Calculated properties

At the r2SCAN+rVV10 level, the etch step (*O)SiF3 + CH3F(g) → *OCH3 + SiF4(g) (CH3F breaking the last Si-O back bond; once the site has reacted with 1 HF) on α-quartz SiO2(0001) with a surface F density of 9.7 nm⁻² (1.44 nm² cell) (remark: other bonds change too) shows a zero-point contribution to ΔE_rxn from separated reactants to separated products of 0.04 eV.